{"formula": "N vacancy with added F near the HfO2/GaN(0001) interface", "case": "1.5 Å into the GaN from its (0001) gallium-face interface with HfO2 (interface 1)", "xc": "HSE06 hybrid DFT", "remark": "one site in one model; its depth differs with its charge", "total spin magnetic moment (q = 0) [μ_B]": 0.00, "length of the shortest bond formed by the F atom, with Ga, charge state 0 [angstrom]": 1.966, "IAO partial charge on F (charge state 0) [e]": -0.43}
{"formula": "H at an O vacancy near the interface of SiO2 with Si-strained Si0.75Ge0.25(001)", "case": "located in Si0.75Ge0.25, interface 1 at a distance of 0.3 Å", "xc": "HSE06 hybrid DFT", "remark": "one site in one model", "total spin magnetic moment (q = +1) [μ_B]": 0.00, "length of the shortest bond formed by the H atom, with Si, charge state +1 [angstrom]": 1.667, "IAO partial charge on H (charge state +1) [e]": -0.16}
{"formula": "O vacancy with added S near the interface of SiO2 on the polar faces of 4H-SiC", "case": "0.9 Å deep in amorphous SiO2 measured from interface 1, SiO2 on the (0001) Si face of 4H-SiC", "xc": "HSE06 hybrid DFT", "remark": "one site in one model; its rebonding leaves an atom further out short of a bond", "total spin magnetic moment (q = +2) [μ_B]": 0.00, "length of the shortest bond formed by the S atom, with C, charge state +2 [angstrom]": 1.903, "IAO partial charge on S (charge state +2) [e]": 0.05}
{"formula": "V_O with added Cl near the a-HfO2/a-SiO2 interface", "case": "at a depth of 2.7 Å in amorphous HfO2 from interface 1", "xc": "HSE06 hybrid DFT", "remark": "one site in one model", "total spin magnetic moment (q = +1) [μ_B]": 0.00, "length of the shortest bond formed by the Cl atom, with Hf, charge state +1 [angstrom]": 2.498, "IAO partial charge on Cl (charge state +1) [e]": -0.19}
{"formula": "near-interfacial nitrogen vacancy in the Si3N4/GaN(1-100) system", "case": "site in the amorphous Si3N4 film, 3.5 Å off interface 2, CN = 3 (Si)", "xc": "HSE06 hybrid DFT", "remark": "one site in one model; the defect moves or rebonds away from this site", "total spin magnetic moment (q = -1) [μ_B]": 0.00, "shortest Si-Si distance across the vacancy in charge state -1 [angstrom]": 2.50}
{"formula": "In at the P site near the interface of pseudomorphic In0.5Ga0.5As on an InP(001) substrate", "case": "2.1-Å depth into InP relative to interface 1, bonded to 4 In atoms", "xc": "HSE06 hybrid DFT", "remark": "one site in one model", "total spin magnetic moment (q = 0) [μ_B]": 0.00, "shortest bond length of the In atom, to In, charge state 0 [angstrom]": 2.677, "IAO partial charge on In (charge state 0) [e]": -0.17}
{"formula": "oxygen–nitrogen-vacancy complex in the vicinity of the Si(001)–Si2N2O interface", "case": "0.2 Å deep in Si, measured from interface 1", "xc": "HSE06 hybrid DFT", "remark": "one site in one model", "total spin magnetic moment (q = -1) [μ_B]": 0.00, "length of the shortest bond formed by the O atom, with Si, charge state -1 [angstrom]": 1.615, "IAO partial charge on O (charge state -1) [e]": -0.89}
{"formula": "interstitial H near the interface of pseudomorphic Ge on Si(001)", "case": "6.8 Å into the Si from interface 1, bonded to 2 Si at charge +1, bonded to 1 Si at charge -1", "xc": "HSE06 hybrid DFT", "remark": "one site in one model", "total spin magnetic moment (q = 0) [μ_B]": 1, "length of the shortest bond formed by the H atom, with Si, charge state 0 [angstrom]": 1.624, "IAO partial charge on H (charge state 0) [e]": -0.11, "maximum on-site spin moment from Hirshfeld partitioning, on Si, charge state 0 [μ_B]": 0.17}
{"formula": "oxygen vacancy near the interface of germanium (110) with GeO2", "case": "site in the amorphous GeO2 film, 5.2 Å off interface 1, CN = 2 (Ge)", "xc": "HSE06 hybrid DFT", "remark": "one site in one model; a charge may be bound only by the small cell", "total spin magnetic moment (q = -2) [μ_B]": 0.00, "shortest Ge-Ge distance across the vacancy in charge state -2 [angstrom]": 2.53}
{"formula": "interstitial In near the a-SiO2/a-InGaZnO4 interface (model 2)", "case": "3.7 Å from interface 2 in a-SiO2, bonded to 4 O for q = +3 and to 1 O for q = +1", "xc": "HSE06 hybrid DFT", "remark": "one site in one model", "total spin magnetic moment (q = +3) [μ_B]": 0.00, "length of the shortest bond formed by the In atom, with O, charge state +3 [angstrom]": 1.955, "IAO partial charge on In (charge state +3) [e]": 1.39}
{"formula": "one HF molecule on free-standing monolayer 1H-MoS2 with two S vacancies, one in each face and as close as they can be", "case": "dissociated and chemisorbed", "xc": "RPBE-D3(0) on r2SCAN+rVV10 geometries", "remark": "one such state, which may not be the lowest", "total spin moment M_s [μ_B]": 2}
{"formula": "C replacing O, plus added F, near the interface of an amorphous Al2O3 layer on amorphous InGaZnO4", "case": "at a depth of 6.3 Å in amorphous InGaZnO4 from interface 2", "xc": "HSE06 hybrid DFT", "remark": "one site in one model; its depth differs with its charge", "total spin magnetic moment (q = +5) [μ_B]": 0.00}